solid Zr(C7H7)(C5H5) (C7H7 has SMILES C1=CC=C[CH-]C=C1) (crystalline molecular solid, Pnma symmetry, primitive-cell Z = 4) was studied in r2SCAN+rVV10//rev-vdW-DF2 (remark: the same calculation in rev-vdW-DF2 missed its lab check on differences between like compounds), where its vibrationless sublimation energy Δ_subE at 0 K equals 112.8 kJ/mol and its subl. enthalpy (298 K) equals 106.8 kJ/mol.

the sublimation Al2(C9H10NO)2(Me)4(s) → Al2(C9H10NO)2(Me)4(g) (C9H10NO has SMILES [O-]C1CCCc2cccnc21) (molecular crystal, space group C2, 1 formula unit per primitive cell, an ordered model of a disordered crystal) was studied in rev-vdW-DF2 (remark: this method missed its lab check on differences between like compounds; this functional's sublimation energies depend on the pseudopotentials), where its vibrationless sublimation energy Δ_subE at 0 K equals 181.9 kJ/mol, its latent heat of sublimation at 298 K, estimated by subtracting 2RT from the static energy equals 176.9 kJ/mol, its negative of the intermolecular contribution to the lattice energy (−U_inter) equals 185.2 kJ/mol and its energy change on relaxing an isolated molecule from its crystal geometry equals -3.3 kJ/mol.